Task: estimate the MACE-MPA-0 (machine-learned potential) result for a germanium atom occupying a gallium lattice site in tetragonal GaPt2Ti3 (space group P4/mmm) (1/4 substitution).
Answer: substitution energy E_sub -0.18 eV

Task: estimate the PBE0@PBE result for the (001) monoclinic HgKS surface (space group C2/m) (t_film = 7.1 Å).
Answer: theoretical smallest direct gap 2.707 eV

Task: estimate the r²SCAN result for monoclinic As2GaIn5Sb4 (space group Pm).
Answer: mean density of states in a window of roughly ±0.4 eV centred on EF 0.487 states/eV per atom

Q: What does rev-vdW-DF2 give for CoTeO3 (space group Pnma) (remark: not the ground state)?
A: The maximum local spin moment is 2.560 μ_B.

Task: estimate the PBEsol+DMFT result for tetragonal PbPd5Sb (space group P4/mmm).
Answer: theoretical Eg 0.00 eV

Task: estimate the LDA result for neutral boron in an interstitial position in cubic Ga3U (space group Pm-3m) (supercell of 32 atoms, under uranium-rich conditions).
Answer: formation energy E_f 1.21 eV

Q: What does HSE give for the (0001) hexagonal CaMg3 surface (space group P63/mmc) (t_film = 10.6 Å) (remark: doubtful: it includes the strain energy of another functional's geometry)?
A: The surface energy is 0.59 J m⁻².

Task: estimate the GGA-PBEsol result for the (001) monoclinic Hf2N3Ti2 surface (space group C2/m) (t_film = 5.1 Å).
Answer: WF 3.68 eV

Task: estimate the GGA-PBEsol result for the (100) tetragonal Ga3PtSr surface (space group I4mm) (t_film = 6.5 Å).
Answer: theoretical Eg 0.00 eV

Q: What does AM05 give for the (100) tetragonal Ga2LaZr2 surface (space group I4/mmm) (t_film = 8.5 Å) (remark: doubtful: it includes the strain energy of another functional's geometry)?
A: The surface energy is 1.59 J m⁻².

Q: What does vdW-DF2 give for the (001) cubic MnO2 surface (space group Fd-3m) (t_film = 4.0 Å) (remark: not the ground state)?
A: The maximum local spin moment is 2.624 μ_B.

Q: What does r2SCAN+SOC give for the (11-20) surface of Hf4AuGaN2 (space group P-6m2) (8.0 Å film) (remark: doubtful: the k-mesh, or the interpolation on it, may be too coarse)?
A: The mean density of states in a window of roughly ±0.2 eV centred on EF is 0.545 states/eV per atom.

Q: What does optPBE-vdW give for the (010) surface of InAl3AsSb3 (space group Cm) (8.7 Å film) (remark: doubtful: it includes the strain energy of another functional's geometry)?
A: The surface energy is 0.56 J m⁻².

Q: What does optPBE-vdW give for the (110) orthorhombic K3NbSe2Te2 surface (space group Fmm2) (t_film = 8.1 Å)?
A: The electron affinity (EA) is 3.80 eV.

Q: What does r²SCAN give for monoclinic Cu2HgSSe3Si (space group Cm)?
A: The hole eff. mass (directional harmonic avg.) is 0.266 m0.

Q: What does r²SCAN give for the (11-20) trigonal CN2NbZr2 surface (space group P-3m1) (t_film = 9.6 Å)?
A: The WF is 2.86 eV.

Q: What does vdW-DF give for a neutral missing oxygen atom (3-fold site) in orthorhombic CaHfO3 (space group Imma) (30-site supercell, all Δμ = 0 relative to the elemental phases) (remark: doubtful: it includes the strain energy of another functional's geometry)?
A: The formation energy E_f is 7.11 eV.

Task: estimate the HSE06+D3 result for a sheet of Mo2SSe2Te (space group Cm) (2 layers).
Answer: cleaving energy 0.34 J m⁻²

Task: estimate the HSE result for a neutral chromium-on-aluminum antisite in orthorhombic AlCrMnO4 (space group Imma) (28-site supercell, all Δμ = 0 relative to the elemental phases) (remark: doubtful: it includes the strain energy of another functional's geometry).
Answer: formation energy E_f 1.89 eV

Q: What does GGA-PBEsol give for the (100) tetragonal Mg2Rh2Si surface (space group P4/mbm) (t_film = 12.1 Å)?
A: The mean density of states in a window of roughly ±0.2 eV centred on EF is 0.556 states/eV per atom.

Task: estimate the r2SCAN+D3(BJ) result for a neutral missing sulfur atom in monoclinic CdHg2S2Se (space group C2) (24-atom host supercell).
Answer: theoretical largest spacing between adjacent energy levels near the Fermi level 1.357 eV and theoretical E_gap (HOMO-LUMO) 1.357 eV

Task: estimate the HSE result for wurtzite BN.
Answer: theoretical largest spacing between adjacent energy levels near the Fermi level 6.529 eV and theoretical E_gap (HOMO-LUMO) 6.529 eV
In the lab, BN (hexagonal, P63/mmc) shows a band gap of 6.4 eV (approximate).

Q: What does GGA-PBEsol give for Mn5Te4 (space group I4/m)?
A: The mean density of states in a window of roughly ±0.4 eV centred on EF is 0.874 states/eV per atom, the spin polarisation of the electronic states near the Fermi level is 32.47 % and the maximum local spin moment is 2.088 μ_B.

Task: estimate the HSE12s+SOC result for the (100) orthorhombic O4TaW surface (space group Pmn21) (t_film = 5.5 Å) (remark: doubtful: it includes the strain energy of another functional's geometry).
Answer: surface energy 1.12 J m⁻²

Q: What does r²SCAN give for a silver atom occupying a bismuth lattice site in tetragonal BiLa2O2 (space group I4/mmm) (1/5 substitution)?
A: The mean density of states in a window of roughly ±0.4 eV centred on EF is 0.198 states/eV per atom.

Task: estimate the r²SCAN result for the (110) tetragonal PdRu4Si5 surface (space group P4/mmm) (t_film = 8.2 Å).
Answer: mean density of states in a window of roughly ±0.2 eV centred on EF 0.401 states/eV per atom

Q: What does PET-OMAD-S (machine-learned potential) give for monoclinic As2InPd7Sb2 (space group C2/m) (remark: without LO-TO splitting)?
A: The highest phonon wavenumber at q = 0 (without LO–TO splitting) is 277 cm⁻¹.

Task: estimate the MACE-MPA-0 (machine-learned potential) result for a neutral missing selenium atom (site 1 of 5) in trigonal HfPt4Se10 (space group P-3m1) (45-site supercell, all Δμ = 0 relative to the elemental phases) (remark: doubtful: it includes the strain energy of another functional's geometry).
Answer: formation energy E_f 1.49 eV

Task: estimate the HSE result for orthorhombic B4Ir5La2 (space group Fmmm).
Answer: mean density of states in a window of roughly ±0.4 eV centred on EF 0.209 states/eV per atom

Task: estimate the HSE result for the (10-10) hexagonal CoSn8 surface (space group P-62m) (t_film = 13.9 Å) (remark: doubtful: it includes the strain energy of another functional's geometry).
Answer: surface energy 0.27 J m⁻²

Task: estimate the r²SCAN result for a sodium atom occupying a tungsten lattice site in tetragonal BaO4W (1/8 substitution).
Answer: ⟨dNN⟩ (dopant site, 4-fold coordination) 2.367 Å and change in average atomic volume 0.169 %

Task: estimate the PBEsol+DMFT result for monoclinic B3V (space group C2/m).
Answer: maximum dynamically screened moment of a d shell in the paramagnetic state 0.027 μ_B, highest instantaneous on-site magnetic moment of the d electrons 1.740 μ_B and quasiparticle mass renormalisation 1.124